When Ga4PN2Sb (P-4m2) is calculated with PBEsol+D3(BJ), the formation energy per atom is -0.11 eV atom⁻¹. When LaN (NaCl type, Fm-3m) is measured, the formation enthalpy is -72 kcal/mol. We ran DFT (PBEsol) on hexagonal LaN (P6_3/mmc) and found that its formation energy per atom is -1.36 eV atom⁻¹. When tetragonal Cu2NiPt (I4/mmm) is calculated with PET-OMat-S (machine-learned potential), the formation energy per atom is -0.07 eV atom⁻¹. We ran r2SCAN meta-GGA on Ti2PdSi2 (P4/mbm) and found that its formation energy per atom is -0.82 eV atom⁻¹. We ran mBEEF on trigonal Ag2Ca3P4Zn2 (P-3m1) (remark: doubtful: it includes the strain energy of another functional's geometry) and found that its formation energy per atom is -0.77 eV atom⁻¹. When BaSrZnAl (R3m) is calculated with PET-OMat-S (machine-learned potential), the formation energy per atom is -0.17 eV atom⁻¹. We ran rev-vdW-DF2 on Mo4Cu3Pt (Fmm2) (remark: doubtful: it includes the strain energy of another functional's geometry) and found that its formation energy per atom is 0.08 eV atom⁻¹. We ran r2SCAN+SOC on tetragonal Ag8ScZr (P4/m) and found that its formation energy per atom is -0.12 eV atom⁻¹.